crystal	space group	system	functional	remark	result
alpha-BaZrP2O8	C2/m	S substituting for O (site 2 of 3), 1 in 32	HSE06 hybrid DFT	-	lattice constant a 8.769 Å; lattice constant b 5.328 Å; lattice constant c 7.972 Å; mean distance from the doped site to its nearest neighbour 2.001 Å; change in volume per atom 2.095 %
Sc2AlSi2	P4/mbm	(100) surface, 16.4 Å film	SevenNet-0 (machine-learned potential)	-	surface energy 1.35 J/m2
tetragonal MoRhZr2	#123	Nb dopant on a Mo site (Nb_Mo), site fraction 1/8	HSE06 hybrid DFT	doubtful: it includes the strain energy of another functional's geometry	substitution energy 0.21 eV
orthorhombic Au4Ba3(010) surface	#71	11.7 Å thick film	DFT (PBEsol)	-	work function 2.72 eV
triclinic GeO16Si3Sr8	#1	-	DFT (PBEsol)	-	mean electron mass 0.44 m_e
rhombohedral Ba3Cr2S6	#167	neutral Cr vacancy defect (v_Cr) (site 2 of 2), cell size N_atoms = 44	r2SCAN meta-GGA	not the ground state	mean outward shift of the defect site's first shell of neighbours 0.161 Å; largest shift of a host atom 0.179 Å
InCrO3	Pnma	(001) surface, 10.3 Å film	HSE06 hybrid DFT	not the ground state	electron affinity 3.84 eV
orthorhombic CuScSeSrTe2(110) surface	#63	11.9 Å thick film	HSE06 hybrid DFT	-	computed smallest direct gap 1.711 eV
Sc3PdGe3	C2/m	(001) surface, 12.3 Å film	optPBE-vdW	doubtful: it includes the strain energy of another functional's geometry	surface energy 1.37 J/m2
rhombohedral GaInO4Zn	#160	Fe dopant on an In site (Fe_In), site fraction 1/4	HSE06 hybrid DFT	-	substitution energy 0.17 eV
monoclinic GePt2Se2Sn	#4	-	HSE06 hybrid DFT	-	computed band gap 0.64 eV
Ti4IrRh	P4/mmm	(101) surface, 5.8 Å film	DFT-LDA	-	work function 3.53 eV